Computed values

formula & space group & theory & remark & B/G & longitudinal sound velocity [km/s] & shear sound velocity [km/s] & average elastic wave velocity v$_m$ [km/s] & Debye temperature T$_D$ [K] & minimal lattice thermal conductivity (k$_{min}$) [W m⁻¹ K⁻¹] \\
\hline
tetragonal Ta$_5$GeSi$_2$ & I4/mcm & DFT (r2SCAN) & metallic, and in good metals electrons carry most of the heat & 1.63 & 5.53 & 3.21 & 3.56 & 421 & 1.0 \\